| Crystal | Symmetry | Case | Functional | Remark | Result |
|---|---|---|---|---|---|
| ScAl | Pm$\bar{3}$m, #221 | unsupported Ø 0.6 nm nanowire with [100] axial orientation, made, 5 atoms/cell, cell formula Al$_{3}$Sc$_{2}$ | DFT-r2SCAN | not checked against measurements; magnetic here, unlike the bulk, perhaps spuriously | excess energy with respect to bulk at 0 K with metallic aluminum as the reference for surplus atoms 1.250 eV/atom; nominal-area surface energy γ (0 K, excess atoms at the chemical potential of bulk Al metal) 1.57 J/m² |
| IrSi | Pnma | free-standing 3.14 nm thick (001) film, 40 atomic layers, both faces Si-terminated and cut 0.89 Å above the next Ir layer | RPBE on rescaled r²SCAN geometries | not checked against measurements | E − E$_{bulk}$ per atom at 0 K 0.113 eV/atom; energy relative to bulk, normalised to the nominal surface area (T = 0 K) 1.98 J/m² |
| Ti | P6$_{3}$/mmc, #194 | unsupported Ø 0.79 nm nanowire with [0001] axial orientation, made, 13 atoms per unit cell | PBEsol on rescaled r²SCAN geometries | not checked against measurements; partly reconstructed from the ideal cut | E − E$_{bulk}$ per atom at 0 K 1.255 eV/atom; energy relative to bulk, normalised to the nominal surface area (T = 0 K) 2.34 J/m² |
| Pd$_{2}$Al$_{3}$ | P$\bar{3}$m1, #164 | free-standing (11$\bar{2}$0) slab, 1.05 nm thick,, 5-atomic-layer-thick film | DFT-r2SCAN | not checked against measurements | E − E$_{bulk}$ per atom at 0 K 0.281 eV/atom; energy relative to bulk, normalised to the nominal surface area (T = 0 K) 1.49 J/m² |
| Re | P6$_{3}$/mmc, #194 | free-standing (0001) slab, 1.12 nm thick,, 5-atomic-layer-thick film | RPBE on rescaled r²SCAN geometries | not checked against measurements | E − E$_{bulk}$ per atom at 0 K 0.418 eV/atom; energy relative to bulk, normalised to the nominal surface area (T = 0 K) 2.50 J/m² |
| WSi$_{2}$ | I4/mmm, #139 | unsupported Ø 2.04 nm nanowire with [100] axial orientation, made, 78 atoms/cell, cell formula W$_{26}$Si$_{52}$ | PBEsol on rescaled r²SCAN geometries | not checked against measurements | E − E$_{bulk}$ per atom at 0 K 0.483 eV/atom; energy relative to bulk, normalised to the nominal surface area (T = 0 K) 2.94 J/m² |
| MoP | P$\bar{6}$m2, #187 | unsupported Ø 1.66 nm nanowire with [10$\bar{1}$0] axial orientation, made, 84 atoms/cell, cell formula Mo$_{42}$P$_{42}$ | DFT-r2SCAN | not checked against measurements; magnetic here, unlike the bulk, perhaps spuriously | E − E$_{bulk}$ per atom at 0 K 0.544 eV/atom; energy relative to bulk, normalised to the nominal surface area (T = 0 K) 2.50 J/m² |
| Al$_{3}$Ir | P6$_{3}$/mmc, #194 | free-standing (10$\bar{1}$0) slab, 0.46 nm thick,, 4-layer slab, Al-terminated on both sides | RPBE on rescaled r²SCAN geometries | not checked against measurements; partly reconstructed from the ideal cut | excess energy with respect to bulk at 0 K with metallic aluminum as the reference for surplus atoms 0.520 eV/atom; nominal-area surface energy γ (0 K, excess atoms at the chemical potential of bulk Al metal) 1.23 J/m² |
| Al$_{2}$Sc | Fd$\bar{3}$m, #227 | free-standing (110) slab, 1.69 nm thick,, 13-layer slab, Al-terminated on both sides | PBEsol on rescaled r²SCAN geometries | not checked against measurements | excess energy with respect to bulk at 0 K with metallic aluminum as the reference for surplus atoms 0.195 eV/atom; nominal-area surface energy γ (0 K, excess atoms at the chemical potential of bulk Al metal) 1.48 J/m² |
| Cu$_{2}$Al$_{3}$ | P$\bar{3}$m1, #164 | unsupported Ø 1.09 nm nanowire with [0001] axial orientation, made, 32 atoms/cell, cell formula Al$_{19}$Cu$_{13}$ | RPBE on rescaled r²SCAN geometries | not checked against measurements | excess energy with respect to bulk at 0 K with metallic copper as the reference for surplus atoms 0.344 eV/atom; nominal-area surface energy γ (0 K, excess atoms at the chemical potential of bulk Cu metal) 1.00 J/m² |
| AuAl$_{2}$ | Fm$\bar{3}$m, #225 | free-standing (110) slab, 2.34 nm thick,, 11-atomic-layer-thick film | DFT-r2SCAN | not checked against measurements | E − E$_{bulk}$ per atom at 0 K 0.129 eV/atom; energy relative to bulk, normalised to the nominal surface area (T = 0 K) 1.33 J/m² |